First-principles data

formula	system	theory	net f spin on the atom (in its PAW sphere) [electrons]
alpha-Al₂O₃	C_O-Zr_Al, charge 0, spin 1/2, about C1 symmetry, nucleus: Zr with 5 O at 2.00 to 2.18 Å and 1 C at 2.04 Å, part of the defect, 2.04 Å from the atom with the most spin	HSE06	0.003